Calculated properties

molybdenum diphosphide(0 1 0) surface [Cmc2₁], 5.6-Å-thick slab by WC → mean density of states in a window of roughly ±0.2 eV centred on EF 0.591 states/eV per atom
LiSn2As2, (11-20) film, about 8 Å thick by DFT-PBEsol → mean density of states in a window of roughly ±0.2 eV centred on EF 0.311 states/eV per atom
Ag1 Al3 [P2/c] by DFT-r2SCAN → mean density of states in a window of roughly ±0.2 eV centred on EF 0.335 states/eV per atom
Cd1 Na2 Pb1(1 1 0) surface [F-43m], 10.6-Å-thick slab by DFT (LDA) (remark: doubtful) → mean density of states in a window of roughly ±0.2 eV centred on EF 0.187 states/eV per atom
C1 Hf1 N1 Zr1(11-20) surface [R3m], 8.1-Å-thick slab by DFT-PBE → mean density of states in a window of roughly ±0.2 eV centred on EF 0.252 states/eV per atom
W6Mo [C2/m], (110) surface, 13.0 Å film by r2SCAN+SOC → mean density of states in a window of roughly ±0.2 eV centred on EF 0.585 states/eV per atom
Ag1 Ca2 Si1, (010)-cut slab, roughly 8 angstroms thick, using the ordered phase's crystallographic axes, outermost silver atoms replaced by cadmium by DFT-PBE → mean density of states in a window of roughly ±0.2 eV centred on EF 0.613 states/eV per atom
delta′-niobium nitride(10-10) surface, 7.7-Å-thick slab by rVV10 → mean density of states in a window of roughly ±0.2 eV centred on EF 0.517 states/eV per atom
rock-salt zirconium nitride(0 0 1) surface [Fm-3m], 9.2-Å-thick slab by DFT-PBE → mean density of states in a window of roughly ±0.2 eV centred on EF 0.448 states/eV per atom
iron monoaluminide(1 1 0) surface [Pm-3m], 10.1-Å-thick slab by DFT-PBE → mean density of states in a window of roughly ±0.2 eV centred on EF 0.982 states/eV per atom, spin polarization ratio near the Fermi energy -54.09 %, largest atomic spin magnetic moment 1.903 μ_B
Ga1 Mg1 Y1(10-10) surface [P-62m], 12.3-Å-thick slab by DFT (LDA) → mean density of states in a window of roughly ±0.2 eV centred on EF 0.697 states/eV per atom
Ru2FeSn [Fm-3m], (110) surface, 8.7 Å film by DFT-r2SCAN → mean density of states in a window of roughly ±0.2 eV centred on EF 0.657 states/eV per atom, spin polarization ratio near the Fermi energy 16.39 %, largest atomic spin magnetic moment 3.265 μ_B
Co1 Fe1 Pd2(1 1 0) surface [Pmmm], 6.6-Å-thick slab by DFT-r2SCAN → mean density of states in a window of roughly ±0.2 eV centred on EF 0.645 states/eV per atom, spin polarization ratio near the Fermi energy -65.68 %, largest atomic spin magnetic moment 3.383 μ_B
Pd1 Si2 Ti1(0 1 0) surface [P2₁/m], 7.1-Å-thick slab by DFT (LDA) → mean density of states in a window of roughly ±0.2 eV centred on EF 0.642 states/eV per atom
Ge2 Ru1, (111)-cut slab, approx. thickness 14 Å, Ag instead of the outermost Ge by DFT-PBE → mean density of states in a window of roughly ±0.2 eV centred on EF 0.455 states/eV per atom
ordered Sc₀.₅In₀.₅N, (010)-cut slab, approximately 8 Å thick, {110} in cubic notation, with gallium replacing the outermost scandium by DFT-PBEsol → mean density of states in a window of roughly ±0.2 eV centred on EF 0.241 states/eV per atom